compound & symmetry & method & heat of formation [eV per atom] & lab value \\
\hline
NaLi2CrCl6 & C2/c, No. 15 & r2SCAN+U & -1.78 & - \\
PrAl3Br12 & P3121, No. 152 & r2SCAN+rVV10 & -1.47 & - \\
GeO2 & Fddd & r2SCAN & -1.69 & GeO2 (phase not stated): formation enthalpy -131.7 kcal/mol (298 K) \\
ordered Ba0.5Sr0.5Sn3 & R-3m, No. 166 & r2SCAN & -0.42 & - \\
Rb2Au2UTe4 & C2/m, No. 12 & r2SCAN+rVV10 & -0.85 & - \\
CaY3Al8 & R3m & r2SCAN & -0.52 & - \\
Zr4AlSi & P4/mcc, No. 124 & r2SCAN & -0.59 & - \\
CsV(PO4)2 & C2/m & r2SCAN & -2.42 & - \\
Li3Ce3PuS8 & R-3m, No. 166 & r2SCAN & -2.00 & - \\
PdSnS4 & P2/m & r2SCAN+rVV10 & -0.38 & - \\
HfZr2Pt & Imm2, No. 44 & r2SCAN & -0.51 & - \\
KCoMnS3 & P21/m, No. 11 & r2SCAN & -0.94 & - \\
Sr2FeTiO6 & Fm-3m, No. 225 & r2SCAN+U & -2.81 & - \\
Mg2RhSi2 & P4/mbm, No. 127 & r2SCAN & -0.47 & - \\
K3AtBr2 & P-3m1, No. 164 & r2SCAN+rVV10 & -1.81 & - \\
TaNb5Ru6 & Immm, No. 71 & r2SCAN & -0.34 & - \\
Cu6MgOF11 & P1, No. 1 & r2SCAN+U & -1.95 & - \\
Mg2ZrFeRh4 & P4/mmm, No. 123 & r2SCAN & -0.62 & - \\
CaSnGe2O6 & C2/c & r2SCAN & -2.01 & - \\
MgRuGa & Cmcm & r2SCAN & -0.27 & - \\
CeHg4Pb & P6/mmm, No. 191 & r2SCAN & -0.31 & - \\
ScNi2RhB & P4/mmm, No. 123 & r2SCAN & -0.56 & - \\
KBiIF3 & C2/m, No. 12 & r2SCAN & -2.31 & - \\
CuAgZn4 & P4/mmm, No. 123 & r2SCAN & -0.05 & - \\